We ran r²SCAN on TaNi$_{2}$Ir (space group No. 63) and found that its energy of formation is -0.50 eV/atom. When FrNb$_{3}$O$_{6}$ (space group No. 148) is calculated with r2SCAN+rVV10, the energy of formation is -2.61 eV/atom. We ran r²SCAN on GaSbTe (space group Pnma) and found that its energy of formation is -0.17 eV/atom. We ran r²SCAN on AlGe$_{2}$ (space group No. 141) and found that its energy of formation is 0.13 eV/atom. When In2P2Se3S5 (space group P2) is calculated with HSE06+D3, the energy of formation is -0.41 eV/atom. When PtTh$_{2}$N$_{2}$ (space group No. 164) is calculated with r2SCAN+D4, the energy of formation is -1.68 eV/atom. We ran r2SCAN+U on Li$_{3}$Co$_{2}$Mn$_{3}$O$_{8}$ (space group No. 42) and found that its energy of formation is -1.88 eV/atom. We ran HSE06 on K3AgMg4(AsO4)2(PO4)2·4H2O (space group P1) and found that its energy of formation is -1.86 eV/atom. When Sc$_{2}$Hf$_{3}$S$_{9}$ (space group No. 164) is calculated with r2SCAN+rVV10, the energy of formation is -1.92 eV/atom. We ran r2SCAN+U on Mg$_{5}$Cd$_{2}$NiO$_{8}$ (space group No. 123) and found that its energy of formation is -2.30 eV/atom. When RbIn2Te4 (space group P-1) is calculated with r2SCAN+rVV10, the energy of formation is -0.58 eV/atom. When LiAgMgGaAlS$_{5}$ (space group No. 4) is calculated with HSE06, the energy of formation is -1.13 eV/atom. When Ti3Nb2WO14 (space group P21/m) is calculated with r2SCAN+rVV10, the energy of formation is -2.98 eV/atom. We ran r²SCAN on LuYGe$_{2}$ (space group No. 38) and found that its energy of formation is -0.92 eV/atom. When SnGeTe2 (space group R3m) is calculated with r²SCAN, the energy of formation is -0.14 eV/atom. When K$_{2}$CdGeO$_{4}$ (space group No. 121) is calculated with r²SCAN, the energy of formation is -1.66 eV/atom.